Q: What does r²SCAN on HSE06 geometries give for Ta_Hf in orthorhombic HfO2 (space group Pca21, #29) (charge -1, spin 1, about C1 symmetry, nucleus: O with 2 Hf at 2.08 Å and 1 Ta at 2.12 Å, 2.12 Å from the atom with the most spin) (remark: the electron may be partly the host's own; in a test radical the isotropic part was over 25% off the all-electron value)?
A: The isotropic ¹⁷O hyperfine coupling a is 0.23 MHz and the axial ¹⁷O hyperfine coupling b (A∥ = a + 2b) is 0.92 MHz.

Q: What does HSE06 give for the Zn_Al–V_O complex in alpha-Al2O3 (space group R-3c, #167) (charge +2, spin 1/2, about C1 symmetry, nucleus: O with 4 Al at 1.87 to 1.96 Å, 3.77 Å from the atom with the most spin)?
A: The isotropic ¹⁷O hyperfine coupling a is -3.69 MHz, the axial ¹⁷O hyperfine coupling b (A∥ = a + 2b) is -4.13 MHz, the quadrupole coupling eQVzz/h of ¹⁷O is 2.42 MHz, the field-gradient asymmetry η is 0.38, the net spin on the atom (in its Voronoi cell) is 0.023 electrons and the net s spin on the atom (in its PAW sphere) is 0.001 electrons.

Q: What does DD-PBE0 on HSE06 geometries give for Bi on Y's site in cubic Y2O3 (space group Ia-3) (charge -1, spin 1/2, on the Y site with 6 O at a mean 2.28 Å, about C3 symmetry, nucleus: O with 4 Y at 2.25 to 2.33 Å, 4.44 Å from the atom with the most spin, mean of 3 alike) (remark: this charge is never the stable one)?
A: The isotropic ¹⁷O hyperfine coupling a is -0.84 MHz, the axial ¹⁷O hyperfine coupling b (A∥ = a + 2b) is -0.23 MHz, the quadrupole coupling eQVzz/h of ¹⁷O is -0.80 MHz and the net spin on the atom (in its Voronoi cell) is 0.002 electrons.

Task: estimate the DD-PBE0 on HSE06 geometries result for the Al_Hf–Si_Hf complex in ordered Hf0.5Zr0.5O2 (space group Pc, #7) (polar orthorhombic phase, Hf and Zr in alternate (001) planes, charge 0, spin 1/2, about C1 symmetry, nucleus: O with 1 Hf at 2.05 Å, 1 Al at 2.08 Å, 1 Zr at 2.17 Å and 1 O at 2.19 Å, 2.19 Å from the atom with the most spin) (remark: a lower, rearranged state exists).
Answer: isotropic ¹⁷O hyperfine coupling a -73.3 MHz, axial ¹⁷O hyperfine coupling b (A∥ = a + 2b) -46.6 MHz, quadrupole coupling eQVzz/h of ¹⁷O -3.43 MHz and net spin on the atom (in its Voronoi cell) 0.283 electrons